compound	system	method	remark	result
model SiOCH: methylated a-SiO2, 2.8 Si-CH3 nm⁻², 1.4 OH nm⁻²	reaction O-H* + SiMe3(NMe2) → O-SiMe3* + HNMe2 (SiMe3(NMe2) = (dimethylamino)trimethylsilane), 10 Pa gas pressure, 1.45 nm² cell	transition-state theory on r²SCAN+rVV10	this method missed its lab check on sticking probabilities; one patch of a glass that a learned potential made; the slab may have a lower form	base-10 logarithm of the per-site net rate in s⁻¹ at 150 °C, assuming no competing reactions -0.4; base-10 logarithm of the per-site net rate in s⁻¹ at 250 °C, assuming no competing reactions -0.7; base-10 logarithm of the per-site net rate in s⁻¹ at 350 °C, assuming no competing reactions -1.0; base-10 logarithm of the per-site net rate in s⁻¹ at 450 °C, assuming no competing reactions -1.1
bare TiN(100)	reaction SiMe2Cl2 → SiMe2Cl* + Cl* (SiMe2Cl2 = dichlorodimethylsilane), 1.16 nm² cell, gas at 10 Pa	transition-state theory on r²SCAN+rVV10	this method missed its lab check on sticking probabilities; a lower path may exist; the product can fall back, so it assumes a further step that takes 1 s	base-10 logarithm of the per-site net rate in s⁻¹ at 150 °C, assuming no competing reactions 2.0; base-10 logarithm of the per-site net rate in s⁻¹ at 250 °C, assuming no competing reactions 1.6; base-10 logarithm of the per-site net rate in s⁻¹ at 350 °C, assuming no competing reactions 0.0; base-10 logarithm of the per-site net rate in s⁻¹ at 450 °C, assuming no competing reactions -1.8
bare Si(100), with buckled dimers (p(2×2))	reaction Si2H6 → SiH2(SiH3)* + H*, 1.18 nm² cell, gas at 10 Pa	transition-state theory on optB88-vdW//r²SCAN+rVV10	r2SCAN+rVV10 missed its lab check on sticking probabilities; a lower path may exist; the product can fall back, so it assumes a further step that takes 1 s	base-10 logarithm of the per-site net rate in s⁻¹ at 150 °C, assuming no competing reactions 4.4; base-10 logarithm of the per-site net rate in s⁻¹ at 250 °C, assuming no competing reactions 3.8; base-10 logarithm of the per-site net rate in s⁻¹ at 350 °C, assuming no competing reactions 3.1; base-10 logarithm of the per-site net rate in s⁻¹ at 450 °C, assuming no competing reactions 1.7
bare cobalt(0001)	reaction Hf(NMe2)4 → C8H23HfN4* + H* (by C-H scission; Hf(NMe2)4 = tetrakis(dimethylamido)hafnium) at a full inhibitor layer of acetylacetone (enol) (bound by Hacac → C5H7O2* + ½ H2; 2.7 per nm²), 10 Pa gas pressure, 1.47 nm² cell	transition-state theory on rev-vdW-DF2//r²SCAN+rVV10	not checked against measurements; a product has no bond to the surface, and might desorb; assumes that the H is carried off; from a constrained structure, not a true saddle; the inhibitors move aside, over an unknown barrier; with estimated vibrations	base-10 logarithm of the per-site net rate in s⁻¹ at 150 °C, assuming no competing reactions -19.3; base-10 logarithm of the per-site net rate in s⁻¹ at 250 °C, assuming no competing reactions -16.6; base-10 logarithm of the per-site net rate in s⁻¹ at 350 °C, assuming no competing reactions -14.8
bare molybdenum(110)	reaction Ru(tmm)(CO)3 → Ru(tmm)(CO)2* + CO* (Ru(tmm)(CO)3 = tricarbonyl(trimethylenemethane)ruthenium) at a full inhibitor layer of (dimethylamino)trimethylsilane (bound by SiMe3(NMe2) → SiC5H14N* + ½ H2; 2.0 per nm²), less one molecule per cell,, 10 Pa gas pressure, 1.54 nm² cell	transition-state theory on optB88-vdW//r²SCAN+rVV10	not checked against measurements; from a constrained structure, not a true saddle; the product can fall back, so it assumes a further step that takes 1 s; with estimated vibrations	base-10 logarithm of the per-site net rate in s⁻¹ at 150 °C, assuming no competing reactions -5.1; base-10 logarithm of the per-site net rate in s⁻¹ at 250 °C, assuming no competing reactions -4.1; base-10 logarithm of the per-site net rate in s⁻¹ at 350 °C, assuming no competing reactions -3.3
bare Ru(0001)	reaction OctPO3H2 → C8H18O3P* + H* (by C-H scission; OctPO3H2 = octylphosphonic acid), 1.57 nm² cell, gas at 10 Pa	transition-state theory on r²SCAN+rVV10	this method missed its lab check on sticking probabilities; assumes that the H is carried off; crowded by its periodic images; with estimated vibrations	base-10 logarithm of the per-site net rate in s⁻¹ at 150 °C, assuming no competing reactions 4.3; base-10 logarithm of the per-site net rate in s⁻¹ at 250 °C, assuming no competing reactions 4.2; base-10 logarithm of the per-site net rate in s⁻¹ at 350 °C, assuming no competing reactions 4.2; base-10 logarithm of the per-site net rate in s⁻¹ at 450 °C, assuming no competing reactions 4.1
amorphous HfO2 with 6.7 OH per nm²	reaction APTES → C9H22NO3Si* + H* (by N-H scission; APTES = (3-aminopropyl)triethoxysilane), 1.19 nm² cell, gas at 10 Pa	transition-state theory on ωB97M-V//r²SCAN+rVV10	r2SCAN+rVV10 missed its lab check on sticking probabilities; a by-product's leaving isn't counted; a higher saddle may lie on the way; an unconfirmed saddle; one patch of a glass that a learned potential made; the product can fall back, so it assumes a further step that takes 1 s; with estimated vibrations	base-10 logarithm of the per-site net rate in s⁻¹ at 150 °C, assuming no competing reactions -11.6; base-10 logarithm of the per-site net rate in s⁻¹ at 250 °C, assuming no competing reactions -9.4; base-10 logarithm of the per-site net rate in s⁻¹ at 350 °C, assuming no competing reactions -8.5; base-10 logarithm of the per-site net rate in s⁻¹ at 450 °C, assuming no competing reactions -9.6
Cu2O(100) with 5.6 bridging OH per nm² (a model of copper's native oxide)	reaction Ru(EtCp)2 → C14H17Ru* + H* (by C-H scission; Ru(EtCp)2 = bis(ethylcyclopentadienyl)ruthenium) at a full inhibitor layer of butylphosphonic acid (bound by BuPO3H2 + OH* → PC4H10O3* + H2O; 5.6 per nm²), less one molecule per cell,, 1.43 nm² cell, gas at 10 Pa	transition-state theory on HSE06-D3(BJ)//r²SCAN+rVV10	not checked against measurements; a surface atom is drawn up, over an unknown barrier; from a constrained structure, not a true saddle; the final products' energy is unknown; the reference layer relaxed to a lower form; with estimated vibrations	base-10 logarithm of the per-site net rate in s⁻¹ at 150 °C, assuming no competing reactions -35.6; base-10 logarithm of the per-site net rate in s⁻¹ at 250 °C, assuming no competing reactions -28.9; base-10 logarithm of the per-site net rate in s⁻¹ at 350 °C, assuming no competing reactions -24.3
bare tungsten(110)	reaction Hf(NEtMe)4 → Hf(NEtMe)3* + NEtMe* (Hf(NEtMe)4 = tetrakis(ethylmethylamido)hafnium) at a full inhibitor layer of butanethiol (bound by BuSH → C4H9* + S* + ½ H2; 2.7 per nm²), 10 Pa gas pressure, 1.48 nm² cell	transition-state theory on optB88-vdW//r²SCAN+rVV10	not checked against measurements; its electronic state is in doubt; the inhibitors move aside, over an unknown barrier; the product can fall back, so it assumes a further step that takes 1 s; with estimated vibrations	base-10 logarithm of the per-site net rate in s⁻¹ at 150 °C, assuming no competing reactions -24.7; base-10 logarithm of the per-site net rate in s⁻¹ at 250 °C, assuming no competing reactions -23.9; base-10 logarithm of the per-site net rate in s⁻¹ at 350 °C, assuming no competing reactions -23.3
bare copper(111)	reaction CoCp2 → C10H9Co* + H* (by C-H scission; CoCp2 = bis(cyclopentadienyl)cobalt) at a full inhibitor layer of aniline (bound by aniline → C6H6N* + ½ H2; 5.4 per nm²), 10 Pa gas pressure, 1.48 nm² cell	transition-state theory on optB88-vdW//r²SCAN+rVV10	not checked against measurements; a structure isn't fully relaxed; a surface atom is drawn up, over an unknown barrier; from a constrained structure, not a true saddle; the final products' energy is unknown; with estimated vibrations	base-10 logarithm of the per-site net rate in s⁻¹ at 150 °C, assuming no competing reactions -24.4; base-10 logarithm of the per-site net rate in s⁻¹ at 250 °C, assuming no competing reactions -20.0; base-10 logarithm of the per-site net rate in s⁻¹ at 350 °C, assuming no competing reactions -17.0
amorphous Si3N4 with surface densities of 4.3 NH2 and 4.3 NH per nm²	reaction N-H* + RuCp2 → N-Ru(C5H5)* + CpH (RuCp2 = bis(cyclopentadienyl)ruthenium) at a full inhibitor layer of butanal (bound by butanal → C4H8O*; 0.9 per nm²), 10 Pa gas pressure, 1.16 nm² cell	transition-state theory on r²SCAN+rVV10	not checked against measurements; its edge-sharing tetrahedra may be unusually reactive; one patch of a glass that a learned potential made; the slab has a lower form; with estimated vibrations	base-10 logarithm of the per-site net rate in s⁻¹ at 150 °C, assuming no competing reactions -20.6; base-10 logarithm of the per-site net rate in s⁻¹ at 250 °C, assuming no competing reactions -16.2; base-10 logarithm of the per-site net rate in s⁻¹ at 350 °C, assuming no competing reactions -13.6
amorphous WO3 with 4.1 OH per nm² (a model of tungsten's native oxide)	reaction Hacac → acac* + H* (by O-H scission; Hacac = acetylacetone (enol)), 1.46 nm² cell, gas at 10 Pa	transition-state theory on rev-vdW-DF2//r²SCAN+rVV10	this method missed its lab check on sticking probabilities; from a constrained structure, not a true saddle; one patch of a glass that a learned potential made; the product can fall back, so it assumes a further step that takes 1 s; with estimated vibrations	base-10 logarithm of the per-site net rate in s⁻¹ at 150 °C, assuming no competing reactions -2.9; base-10 logarithm of the per-site net rate in s⁻¹ at 250 °C, assuming no competing reactions -5.2; base-10 logarithm of the per-site net rate in s⁻¹ at 350 °C, assuming no competing reactions -6.7; base-10 logarithm of the per-site net rate in s⁻¹ at 450 °C, assuming no competing reactions -7.8
bare platinum(111)	reaction MoO2Cl2 → MoO2Cl* + Cl* at a full inhibitor layer of aniline (bound by aniline → aniline*; 1.8 per nm²), less one molecule per cell,, 10 Pa gas pressure, 1.67 nm² cell	transition-state theory on optB88-vdW//r²SCAN+rVV10	not checked against measurements; the product can fall back, so it assumes a further step that takes 1 s; with estimated vibrations	base-10 logarithm of the per-site net rate in s⁻¹ at 250 °C, assuming no competing reactions 2.7; base-10 logarithm of the per-site net rate in s⁻¹ at 400 °C, assuming no competing reactions 1.4; base-10 logarithm of the per-site net rate in s⁻¹ at 550 °C, assuming no competing reactions -1.1
OH-terminated amorphous Al2O3 (7.2 OH nm⁻²)	reaction O-H* + SiMe3(NEt2) → O-SiMe3* + HNEt2 (SiMe3(NEt2) = (diethylamino)trimethylsilane), 10 Pa gas pressure, 1.11 nm² cell	transition-state theory on optB88-vdW//r²SCAN+rVV10	r2SCAN+rVV10 missed its lab check on sticking probabilities; one patch of a glass that a learned potential made; the slab has a lower form	base-10 logarithm of the per-site net rate in s⁻¹ at 150 °C, assuming no competing reactions -1.2; base-10 logarithm of the per-site net rate in s⁻¹ at 250 °C, assuming no competing reactions -1.6; base-10 logarithm of the per-site net rate in s⁻¹ at 350 °C, assuming no competing reactions -2.0; base-10 logarithm of the per-site net rate in s⁻¹ at 450 °C, assuming no competing reactions -2.2
OH-terminated amorphous TiO2 (4.1 OH nm⁻²)	reaction C4H12NSi* + H2O → C4H13NOSi + H* at a full inhibitor layer of bis(dimethylamino)dimethylsilane (bound by SiMe2(NMe2)2 + H* → SiC4H12N* + C2H7N; 2.0 per nm²), 10 Pa gas pressure, 1.46 nm² cell	transition-state theory on HSE06-D3(BJ)//r²SCAN+rVV10	r2SCAN+rVV10 missed its lab check on layers' densities and losses; one patch of a glass that a learned potential made; the loss may only thin the layer; with estimated vibrations	base-10 logarithm of the per-site net rate in s⁻¹ at 150 °C, assuming no competing reactions -7.3; base-10 logarithm of the per-site net rate in s⁻¹ at 250 °C, assuming no competing reactions -6.0; base-10 logarithm of the per-site net rate in s⁻¹ at 350 °C, assuming no competing reactions -5.1; base-10 logarithm of the per-site net rate in s⁻¹ at 450 °C, assuming no competing reactions -4.4
clean (001) surface of C54-type TiSi2	reaction [C5H7O2]* + Ru(tmm)(CO)3 → [C5H7O2]Ru(tmm)(CO)2* + CO (Ru(tmm)(CO)3 = tricarbonyl(trimethylenemethane)ruthenium) at a full inhibitor layer of acetylacetone (enol) (bound by Hacac → C5H7O2* + H*; 2.6 per nm²), 10 Pa gas pressure, 1.57 nm² cell	transition-state theory on r²SCAN+rVV10	not checked against measurements; a higher saddle may lie on the way; from a constrained structure, not a true saddle; the slab has a lower form; with estimated vibrations	base-10 logarithm of the per-site net rate in s⁻¹ at 150 °C, assuming no competing reactions -28.2; base-10 logarithm of the per-site net rate in s⁻¹ at 250 °C, assuming no competing reactions -23.2; base-10 logarithm of the per-site net rate in s⁻¹ at 350 °C, assuming no competing reactions -19.8
OH-terminated amorphous Ta2O5 (4.7 OH nm⁻²)	reaction O-H* + RuCpEt(CO)2 → O-Ru(C5H5)(CO)2* + C2H6 (RuCpEt(CO)2 = dicarbonyl(cyclopentadienyl)(ethyl)ruthenium), 10 Pa gas pressure, 1.27 nm² cell	transition-state theory on optB88-vdW//r²SCAN+rVV10	r2SCAN+rVV10 missed its lab check on sticking probabilities; one patch of a glass that a learned potential made; the slab has a lower form	base-10 logarithm of the per-site net rate in s⁻¹ at 150 °C, assuming no competing reactions 0.6; base-10 logarithm of the per-site net rate in s⁻¹ at 250 °C, assuming no competing reactions 0.4; base-10 logarithm of the per-site net rate in s⁻¹ at 350 °C, assuming no competing reactions 0.1; base-10 logarithm of the per-site net rate in s⁻¹ at 450 °C, assuming no competing reactions -0.2
model native oxide of Mo: a-MoO3, 4.1 OH nm⁻²	reaction O-H* + MoO2Cl2 → O-MoO2Cl* + HCl, 10 Pa gas pressure, 1.46 nm² cell	transition-state theory on ωB97M-V//r²SCAN+rVV10	r2SCAN+rVV10 missed its lab check on sticking probabilities; an upper limit; from a constrained structure, not a true saddle; one patch of a glass that a learned potential made; with estimated vibrations	base-10 logarithm of the per-site net rate in s⁻¹ at 150 °C, assuming no competing reactions -5.3; base-10 logarithm of the per-site net rate in s⁻¹ at 250 °C, assuming no competing reactions -4.4; base-10 logarithm of the per-site net rate in s⁻¹ at 350 °C, assuming no competing reactions -3.7; base-10 logarithm of the per-site net rate in s⁻¹ at 450 °C, assuming no competing reactions -3.2
4H-SiC(0001), with one OH on each top Si atom	reaction Ru(tmm)(CO)3 → Ru(tmm)(CO)2* + CO (Ru(tmm)(CO)3 = tricarbonyl(trimethylenemethane)ruthenium), 0.98 nm² cell, gas at 10 Pa	transition-state theory on ωB97M-V//r²SCAN+rVV10	r2SCAN+rVV10 missed its lab check on sticking probabilities; a higher saddle may lie on the way; on the hexagonally stacked one of this polytype's two terraces	base-10 logarithm of the per-site net rate in s⁻¹ at 150 °C, assuming no competing reactions -13.7; base-10 logarithm of the per-site net rate in s⁻¹ at 250 °C, assuming no competing reactions -11.1; base-10 logarithm of the per-site net rate in s⁻¹ at 350 °C, assuming no competing reactions -9.2; base-10 logarithm of the per-site net rate in s⁻¹ at 450 °C, assuming no competing reactions -7.9
AlN(0001), with NH2 on three in four of the top Al atoms and NH3 on the rest, carrying the product of N-H* + Ru(EtCp)2 → N-Ru(EtCp)* + EtCpH	reaction Ru(EtCp)* + H2 → RuH* + EtCpH, 10 Pa gas pressure, 1.00 nm² cell	transition-state theory on HSE06-D3(BJ)//r²SCAN+rVV10	not checked against measurements; a higher saddle may lie on the way; a structure isn't fully relaxed; the polar slab has an unscreened field; the precursor's own reaction is doubtful; the product can fall back, so it assumes a further step that takes 1 s; the reference surface relaxed to a lower form	base-10 logarithm of the per-site net rate in s⁻¹ at 150 °C, assuming no competing reactions -23.7; base-10 logarithm of the per-site net rate in s⁻¹ at 250 °C, assuming no competing reactions -21.2; base-10 logarithm of the per-site net rate in s⁻¹ at 350 °C, assuming no competing reactions -17.5; base-10 logarithm of the per-site net rate in s⁻¹ at 450 °C, assuming no competing reactions -14.0
hydroxylated m-ZrO2(-111), bridging OH coverage 4.5 nm⁻²	reaction Ru(tmm)(CO)3 → Ru(tmm)(CO)2* + CO (Ru(tmm)(CO)3 = tricarbonyl(trimethylenemethane)ruthenium) at a full inhibitor layer of aniline (bound by aniline + OH* → C6H6N* + H2O; 2.3 per nm²), less one molecule per cell,, 10 Pa gas pressure, 1.33 nm² cell	transition-state theory on ωB97M-V//r²SCAN+rVV10	not checked against measurements; an unconfirmed saddle; with estimated vibrations	base-10 logarithm of the per-site net rate in s⁻¹ at 150 °C, assuming no competing reactions -9.2; base-10 logarithm of the per-site net rate in s⁻¹ at 250 °C, assuming no competing reactions -7.3; base-10 logarithm of the per-site net rate in s⁻¹ at 350 °C, assuming no competing reactions -6.1